Simulation summary

Formula & Space group & Case & Method & Remark & Result \\
\hline
CdPb₄S₂SeTe₂ & #12 & - & r2SCAN+rVV10 & doubtful: it includes the strain energy of another functional's geometry & ΔH_f -0.59 eV atom⁻¹ \\
KBr₃ (potassium tribromide) & #166 & - & LDA & - & calculated largest E_g near the Fermi energy 1.737 eV; calculated energy gap between occupied and unoccupied states 1.737 eV \\
RuNiGe4 & Fmmm & neutral Ge vacancy, 24-atom cell & GAM & - & N(E) within ~0.4 eV of E_F 0.449 states/eV per atom \\
AsBr₅Cs₂ & #107 & neutral bromine vacancy (site 2 of 2), 32-atom supercell & r²SCAN & - & net spin magnetisation per cell 1 μB \\